Calculated properties

aqueous cleavage of the Sn-O bond of Sn(CH3)(OH)2-OSn(OH)2CH3 (a cluster model of a tin-oxo resist) by HF with H3O⁺, with 3 extra waters treated explicitly, 1 mol L⁻¹ preassembled etchant, metal first coordinates the incoming group | LC-ωPBE-D3(BJ)/SMD//B3LYP-D4 (remark: this method missed its lab check; the vibrations don't confirm a saddle; includes the metal's uptake of water; the metal may hold too few waters; forms with a further bridge, which can be much lower, were left out) | Gibbs energy of the first transition state relative to the separated reactants (Sn-F forms and H transfer, 25 °C) -43.1 kJ/mol
the aqueous cleavage of the Si-O bond of Si(OSiH3)(OH)F-OSiH3 (a cluster model of SiO2) by HF2⁻ with NH4⁺, 3 further explicit waters, etchant at 1 mol/L, its parts already together, associative path | PBE0-D3(BJ)/SMD//B3LYP-D4 (remark: this method missed its lab check; in ωB97M-V/SMD it lies below a neighboring minimum, so is no barrier from that side) | Gibbs energy of the first transition state relative to the separated reactants (Si-F forms, 25 °C) 34.0 kJ/mol
aqueous Si-N bond scission in Si(NH$_{2}$)$_{2}$F-N(SiH$_{3}$)$_{2}$ (a cluster representing silicon nitride) by H$_{3}$PO$_{4}$ in the presence of H$_{3}$O⁺, 1 M pre-complexed etchant, +3 explicit H2O, associative route | ωB97M-V/SMD//B3LYP-D4 (remark: this method missed its lab check; no saddle was found, so a constrained structure stands in for it) | Gibbs energy of the first transition state relative to the separated reactants (Si-O forms, 25 °C) -1.5 kJ/mol | Gibbs energy of the third transition state relative to the separated reactants (Si-O forms, 25 °C) -56.0 kJ/mol
wet-etch step in which aqueous F⁻ breaks the Si-O bond of the SiGe cluster model SiH$_{2}$(GeH$_{3}$)-OH, 3 added explicit waters, c(etchant) = 1 mol/L, along the associative path | r2SCAN-D4/SMD//B3LYP-D4 (remark: this method missed its lab check; no saddle was found, so a constrained structure stands in for it) | Gibbs energy of the first transition state relative to the separated reactants (Si-F forms, 25 °C) 45.5 kJ/mol | Gibbs energy of the second transition state relative to the separated reactants (Si-O breaks and H transfer, 25 °C) 78.5 kJ/mol
hydrolysis of the Si–C bond of SiF$_{3}$-CH$_{3}$ (a low-k organosilicate cluster model) in aqueous solution, 1 further explicit water, in pure water, associative path | r2SCAN-D4/SMD//B3LYP-D4 (remark: this method missed its lab check; a structure keeps a stray imaginary mode) | Gibbs energy of the first transition state relative to the separated reactants (Si-O forms, 25 °C) 32.6 kJ/mol
aqueous-phase Si–Br bond cleavage by H2O in a Si(SiH$_{3}$)$_{3}$–Br cluster representing silicon after halogen etching, associative mechanism, in pure water, 2 extra water molecules treated explicitly | LC-ωPBE-D3(BJ)/SMD//B3LYP-D4 (remark: this method missed its lab check; no saddle was found, so a constrained structure stands in for it) | Gibbs energy of the first transition state relative to the separated reactants (Si-O forms, 25 °C) 27.2 kJ/mol
attack of F⁻(aq) that cleaves the Zr–O linkage in Zr(OH)$_{3}$–OSi(OH)$_{3}$ (a molecular model of zirconium silicate), plus 3 explicit H2O, etchant conc. 1 M, route beginning with attachment of the incoming group to the metal | PBE0-D3(BJ)/SMD//B3LYP-D4 (remark: this method missed its lab check; includes the metal's uptake of water; the metal may hold too few waters; forms with a further bridge, which can be much lower, were left out) | Gibbs energy of the first transition state relative to the separated reactants (Zr-F forms and Zr-O breaks, 25 °C) 8.4 kJ/mol
aqueous Si-N bond scission in Si(NH$_{2}$)$_{2}$(OH)-N(SiH$_{3}$)$_{2}$ (a cluster representing silicon nitride) by H$_{3}$PO$_{4}$ in the presence of H$_{3}$O⁺, 1 M pre-complexed etchant, +3 explicit H2O, associative route | r2SCAN-D4/SMD//B3LYP-D4 (remark: this method missed its lab check; in ωB97M-V/SMD it lies below a neighboring minimum, so is no barrier from that side) | Gibbs energy of the first transition state relative to the separated reactants (Si-O forms, 25 °C) -14.9 kJ/mol
hydrolysis of the Ge–O bond in the GeO$_{2}$ cluster model Ge(OH)$_{3}$-OGe(OH)$_{3}$ by H2O in aqueous solution, 1 further explicit water, in pure water, associative path | PBE0-D3(BJ)/SMD//B3LYP-D4 (remark: this method missed its lab check; in ωB97M-V/SMD it lies below a neighboring minimum, so is no barrier from that side) | Gibbs energy of the first transition state relative to the separated reactants (Ge-O forms, 25 °C) 31.8 kJ/mol
aqueous Si-Si bond oxidation by H$_{2}$O$_{2}$ with added HCl in the SiH(SiH$_{3}$)F-SiH$_{3}$ cluster used to model silicon, 3 additional explicit water molecules, 1 M preassociated etchant, stepwise oxidation | r2SCAN-D4/SMD//B3LYP-D4 (remark: this method missed its lab check; in ωB97M-V/SMD it lies below a neighboring minimum, so is no barrier from that side) | Gibbs energy of the first transition state relative to the separated reactants (Si-O forms and H transfer, 25 °C) 52.5 kJ/mol
the aqueous oxidation of the Si-Si bond of SiH2-SiH2 in the ring SiH2(SiH2)4 (a cluster model of amorphous silicon) by H2O2, 3 further explicit waters, etchant at 1 mol/L, multistep oxidation | ωB97M-V/C-PCM//B3LYP-D4 (remark: this method missed its lab check; in ωB97M-V/SMD it lies below a neighboring minimum, so is no barrier from that side) | Gibbs energy of the first transition state relative to the separated reactants (Si-O forms and 2 H transfers, 25 °C) 108.4 kJ/mol
the aqueous cleavage of the Si-H bond of SiH(SiH3)F-H (a cluster model of silicon) by HF, 3 further explicit waters, etchant at 1 mol/L, associative path | r2SCAN-D4/SMD//B3LYP-D4 (remark: this method missed its lab check; in ωB97M-V/SMD it lies below a neighboring minimum, so is no barrier from that side) | Gibbs energy of the first transition state relative to the separated reactants (Si-F forms and H transfer, 25 °C) 22.7 kJ/mol
Si-H bond of Si(SiH$_{3}$)$_{2}$(OH)-H, a model cluster for silicon, oxidized by aqueous H$_{2}$O$_{2}$ in the presence of F⁻, 3 additional explicit water molecules, 1 M preassociated etchant, stepwise oxidation | DLPNO-CCSD(T)/CBS//B3LYP-D4 plus ωB97M-V/SMD solvation (remark: this method missed its lab check; in ωB97M-V/SMD it lies below a neighboring minimum, so is no barrier from that side) | Gibbs energy of the first transition state relative to the separated reactants (Si-O forms and H transfer, 25 °C) 46.4 kJ/mol
the aqueous cleavage of the Si-F bond of Si(OH)3-F by water, no further explicit waters, etchant at 1 mol/L, associative path | ωB97M-V/SMD//B3LYP-D4 (remark: this method missed its lab check; in ωB97M-V/SMD it lies below a neighboring minimum, so is no barrier from that side) | Gibbs energy of the first transition state relative to the separated reactants (Si-O forms, 25 °C) 34.1 kJ/mol
OH⁻-induced Ge–Ge cleavage of GeH$_{2}$(GeH$_{3}$)-GeH$_{3}$ in water (cluster model for Ge), 6 extra explicit H2O, [etchant] = 1 M, direct route, no adduct | r2SCAN-D4/SMD//B3LYP-D4 (remark: this method missed its lab check; no saddle was found, so a constrained structure stands in for it) | Gibbs energy of the first transition state relative to the separated reactants (Ge-O forms and Ge-Ge breaks, 25 °C) 99.9 kJ/mol
oxidation of the Ge–Si bond in the SiGe cluster model Ge(OH)F$_{2}$-SiH$_{3}$ by H$_{2}$O$_{2}$ in aqueous solution, stepwise oxidation mechanism, 3 additional explicit waters, etchant concentration 1 mol/L | ωB97M-V/C-PCM//B3LYP-D4 (remark: this method missed its lab check; no saddle was found, so a constrained structure stands in for it) | Gibbs energy of the first transition state relative to the separated reactants (Si-O forms, Ge-Si breaks and H transfer, 25 °C) 33.0 kJ/mol
oxidative attack of H$_{2}$O$_{2}$ on the Si–Si bond of Si(SiH$_{3}$)F$_{2}$–SiH$_{3}$ (a cluster representing silicon) in water, stepwise oxidation mechanism, 6 additional explicit waters, etchant concentration 1 mol/L | r2SCAN-D4/SMD//B3LYP-D4 (remark: this method missed its lab check; in ωB97M-V/SMD it lies below a neighboring minimum, so is no barrier from that side) | Gibbs energy of the first transition state relative to the separated reactants (Si-O forms and H transfer, 25 °C) 17.6 kJ/mol
the aqueous cleavage of the Mo-O bond of MoO2(OH)-OMoO2OH (a cluster model of MoO3) by two HF, 3 further explicit waters, etchant at 1 mol/L, its parts already together, a path on which the metal first binds the new group | r2SCAN-D4/SMD//B3LYP-D4 (remark: this method missed its lab check; includes the metal's uptake of water; the metal may hold too few waters; forms with a further bridge, which can be much lower, were left out) | Gibbs energy of the first transition state relative to the separated reactants (Mo-F forms, 25 °C) 17.5 kJ/mol | Gibbs energy of the first intermediate relative to the separated reactants (with the bond whole and a new group other than water on the metal, 25 °C) -16.0 kJ/mol | Gibbs energy of the third transition state relative to the separated reactants (Mo-O breaks, 25 °C) 0.8 kJ/mol
oxidation of the In–N bond in the InN cluster model In(OH)$_{2}$(H$_{2}$O)-NH$_{2}$ by H$_{2}$O$_{2}$ in aqueous solution, stepwise oxidation mechanism, 3 additional explicit waters, etchant concentration 1 mol/L | ωB97M-V/C-PCM//B3LYP-D4 (remark: this method missed its lab check; includes the metal's uptake of water; the metal may hold too few waters) | Gibbs energy of the first transition state relative to the separated reactants (In-O forms and H transfer, 25 °C) 5.6 kJ/mol
aqueous oxidation of the Si-Si bond of SiF3-SiH2CH3 (a cluster model of carbon-doped silicon) by H2O2, stepwise oxidation mechanism, 3 additional explicit waters, etchant concentration 1 mol/L | r2SCAN-D4/SMD//B3LYP-D4 (remark: this method missed its lab check; in ωB97M-V/SMD it lies below a neighboring minimum, so is no barrier from that side) | Gibbs energy of the first transition state relative to the separated reactants (Si-O forms and H transfer, 25 °C) 22.3 kJ/mol
aqueous-phase reaction of F⁻ with SiH(SiH$_{3}$)$_{2}$-SiH$_{3}$ (Si cluster model) that breaks the Si-Si bond, 3 added explicit waters, c(etchant) = 1 mol/L, along the associative path | PBE0-D3(BJ)/SMD//B3LYP-D4 (remark: this method missed its lab check; no saddle was found, so a constrained structure stands in for it; in ωB97M-V/SMD it lies below a neighboring minimum, so is no barrier from that side) | Gibbs energy of the first transition state relative to the separated reactants (Si-F forms, 25 °C) 62.1 kJ/mol | Gibbs energy of the second transition state relative to the separated reactants (Si-Si breaks, 25 °C) 114.3 kJ/mol
acid hydrolysis of the In–As bond in the InAs cluster model InCl$_{2}$(H$_{2}$O)-AsH$_{2}$ by aqueous H$_{3}$O⁺, 1 M etchant, +3 explicit H2O, hydrolytic cleavage | LC-ωPBE-D3(BJ)/SMD//B3LYP-D4 (remark: this method missed its lab check; includes the metal's uptake of water; the metal may hold too few waters) | Gibbs energy of the first transition state relative to the separated reactants (2 H transfers, 25 °C) 56.6 kJ/mol
HF$_{2}$⁻-mediated Al–N bond breaking with NH$_{4}$⁺ participation in the AlN model compound Al(OH)$_{2}$(H$_{2}$O)-NHAl(OH)$_{2}$(H$_{2}$O) in water, with 3 extra waters treated explicitly, 1 mol L⁻¹ preassembled etchant, metal first coordinates the incoming group | ωB97M-V/SMD//B3LYP-D4 (remark: this method missed its lab check; includes the metal's uptake of water; the metal may hold too few waters; forms with a further bridge, which can be much lower, were left out) | Gibbs energy of the first transition state relative to the separated reactants (Al-F forms, 25 °C) -3.2 kJ/mol | Gibbs energy of the first intermediate relative to the separated reactants (with the bond whole and a new group other than water on the metal, 25 °C) -44.0 kJ/mol | Gibbs energy of the second transition state relative to the separated reactants (Al-F forms, 25 °C) -20.2 kJ/mol
breaking of the Ge-Si bond in a cluster model of SiGe, GeH$_{2}$F-SiH$_{3}$, on reaction with OH⁻ in the aqueous phase, 3 added explicit waters, c(etchant) = 1 mol/L, along the associative path | ωB97M-V/C-PCM//B3LYP-D4 (remark: this method missed its lab check; no saddle was found, so a constrained structure stands in for it; in ωB97M-V/SMD it lies below a neighboring minimum, so is no barrier from that side) | Gibbs energy of the first transition state relative to the separated reactants (Ge-O forms, 25 °C) 30.6 kJ/mol
the aqueous oxidation of the Si-Si bond of SiHF-Si on an edge of a ten-atom cage cut from silicon and capped with H, as on a (100) face (a cluster model of silicon) by H2O2 with F⁻, 3 further explicit waters, etchant at 1 mol/L, its parts already together, multistep oxidation | PBE0-D3(BJ)/SMD//B3LYP-D4 (remark: this method missed its lab check; no saddle was found, so a constrained structure stands in for it) | Gibbs energy of the first transition state relative to the separated reactants (Si-O forms, 25 °C) 38.7 kJ/mol
aqueous cleavage of the Si-As bond of SiF3-AsH2 (a cluster model of arsenic-doped silicon) by water, associative mechanism, in pure water, 3 extra water molecules treated explicitly | DLPNO-CCSD(T)/CBS//B3LYP-D4 plus ωB97M-V/SMD solvation (remark: this method missed its lab check; in ωB97M-V/SMD it lies below a neighboring minimum, so is no barrier from that side) | Gibbs energy of the first transition state relative to the separated reactants (Si-O forms, 25 °C) 36.2 kJ/mol | Gibbs energy of the second transition state relative to the separated reactants (H transfer, 25 °C) 29.0 kJ/mol
hydrolysis of the Si–Ge bond in the SiGe cluster model SiH$_{2}$(GeH$_{3}$)-GeH$_{3}$ by H2O in aqueous solution, 2 additional explicit water molecules, pure water, direct pathway without an adduct | ωB97M-V/SMD//B3LYP-D4 (remark: this method missed its lab check; no saddle was found, so a constrained structure stands in for it) | Gibbs energy of the first transition state relative to the separated reactants (Si-O forms, Si-Ge breaks and H transfer, 25 °C) 126.7 kJ/mol
Si etch reaction in which HF$_{2}$⁻(aq) accompanied by NH$_{4}$⁺(aq) cleaves the Si-Si bond of the model cluster SiH$_{2}$(OH)-SiH$_{3}$, 1 M pre-complexed etchant, +3 explicit H2O, associative route | PBE0-D3(BJ)/SMD//B3LYP-D4 (remark: this method missed its lab check; no saddle was found, so a constrained structure stands in for it) | Gibbs energy of the first transition state relative to the separated reactants (Si-F forms and 2 H transfers, 25 °C) 70.1 kJ/mol
HF$_{2}$⁻-induced cleavage of the Si-C bond of SiF$_{3}$-CH$_{2}$F in water (cluster model of an as-deposited or plasma-treated low-k film), 3 added explicit waters, c(etchant) = 1 mol/L, along the associative path | LC-ωPBE-D3(BJ)/SMD//B3LYP-D4 (remark: this method missed its lab check; no saddle was found, so a constrained structure stands in for it) | Gibbs energy of the first transition state relative to the separated reactants (Si-F forms and H transfer, 25 °C) 33.5 kJ/mol
aqueous cleavage of the Si-O bond of Si(OH)-O at a corner of the cube Si8O12, whose other corners bear H (a cluster model of SiO2) by water (helped by H3PO4), 3 added explicit waters, c(etchant) = 1 mol/L, along the associative path | ωB97M-V/C-PCM//B3LYP-D4 (remark: this method missed its lab check; in ωB97M-V/SMD it lies below a neighboring minimum, so is no barrier from that side) | Gibbs energy of the first transition state relative to the separated reactants (Si-O forms and 2 H transfers, 25 °C) 91.7 kJ/mol
the aqueous oxidation of the Si-Si bond of SiH(SiH3)2-SiH3 (a cluster model of silicon) by HO2⁻, no further explicit waters, etchant at 1 mol/L, multistep oxidation | ωB97M-V/SMD//B3LYP-D4 (remark: this method missed its lab check; no saddle was found, so a constrained structure stands in for it; in ωB97M-V/SMD it lies below a neighboring minimum, so is no barrier from that side; with so few waters the separated reactants lie too high, so the etchant seems too reactive) | Gibbs energy of the first transition state relative to the separated reactants (Si-O forms, 25 °C) 19.0 kJ/mol
the aqueous cleavage of the Si-O bond of SiF3-OSiH3 (a cluster model of SiO2) by water (helped by acetic acid), 3 further explicit waters, etchant at 1 mol/L, associative path | r2SCAN-D4/SMD//B3LYP-D4 (remark: this method missed its lab check; no saddle was found, so a constrained structure stands in for it) | Gibbs energy of the first transition state relative to the separated reactants (Si-O forms, 25 °C) 23.7 kJ/mol